Q: What does transition-state theory on optB88-vdW//r2SCAN+rVV10 give for the reaction [C6H17N2Si]* + Mo(CO)6 → [C6H17N2Si]Mo(CO)5* + CO at a full inhibitor layer of bis(dimethylamino)dimethylsilane (bound by SiMe2(NMe2)2 → SiC6H17N2* + ½ H2; 2.0 per nm²) on bare (110) face of molybdenum (1.54 nm² cell, gas at 10 Pa) (remark: not checked against measurements; an unconfirmed saddle; other bonds change too; with estimated vibrations)?
A: The log10(r_net / s⁻¹) per site at 150 °C, competing reactions neglected is -19.5, the log10(r_net / s⁻¹) per site at 250 °C, competing reactions neglected is -16.5 and the log10(r_net / s⁻¹) per site at 350 °C, competing reactions neglected is -14.4.